Simulation summary

tetragonal Nb1 O8 Ta1 V2 (P-4m2, #115) (2 + 2 superlattice) was studied in DFT (r2SCAN) (remark: doubtful: it includes the strain energy of another functional's geometry), where its energy of formation equals -2.86 eV/atom.

Within DFT-LDA, monoclinic Ge2 S1 Se1 Sn2 Te2 (Pm, #6) (4 + 4 superlattice) (remark: doubtful: it includes the strain energy of another functional's geometry) is found to have an energy of formation of -0.21 eV/atom.

orthorhombic Br1 Cs2 I1 (Pmmm, #47) (3 + 3 superlattice) was studied in PET-OMat-S (machine-learned potential), where its energy of formation equals -1.75 eV/atom.

RbAu3PBr (P3m1) was studied in DFT (PBEsol), where its energy of formation equals -0.29 eV/atom.

Within DFT (PBEsol), tetragonal Pb1 S1 Se1 Sn1 (P4/mmm, #123) (remark: doubtful: it includes the strain energy of another functional's geometry) is found to have an energy of formation of -0.48 eV/atom.

Within r2SCAN+rVV10, trigonal C1 Mo1 Nb1 Si1 (P3m1, #156) (remark: doubtful: it includes the strain energy of another functional's geometry) is found to have an energy of formation of -0.22 eV/atom.

Within DFT (PBE), monoclinic Ni2 Pt1 Ru1 Si4 (Pm, #6) (1 + 1 superlattice) is found to have an energy of formation of -0.57 eV/atom.

Within SevenNet-l3i5 (machine-learned potential), orthorhombic B2 Co1 Ni1 (Amm2, #38) is found to have an energy of formation of -0.31 eV/atom.